DFT results

HSE06@PBE run on alpha-Ge₃N₄, +3.6% [0001] uniaxial strain finished: calculated energy gap = 3.62 eV
TPSS run on fluorite ThO₂ finished: calculated min. direct gap = 4.689 eV [measured: band gap 5.75 eV]
r2SCAN run on TaSF₂ (P4/mmm), +2% isotropic strain within the (001) plane finished: density of states N(E) averaged over approximately E_F ± 0.2 eV = 0.504 states/eV per atom, Fermi-surface average of v_F = 4.737 10⁵ m/s
r2SCAN run on Nb₅MoC₃B₃ (P3m1), at 7.5 GPa finished: volume = 11.3 Å³/atom
SevenNet-l3i5 (machine-learned potential) run on Cr₂WMoN₄ (P3m1) finished: volume = 9.4 Å³/atom
LDA run on Cd₆SSe₅ (Cm) finished: volume = 27.0 Å³/atom
PBEsol run on NaLiTa₂O₆ (R3) finished: calculated min. direct gap = 4.564 eV
r2SCAN run on HfNbO₄ (P2₁/c) finished: volume = 12.2 Å³/atom